Computed values

Compound; Space group; Functional; Remark; Mixing energy relative to Na3PoF and Ag3PoF in the Pm-3m structure [meV atom⁻¹]
NaAg2PoF; P4/mmm; LDA; doubtful: the cell and its end members may not have kept one structure; -64.51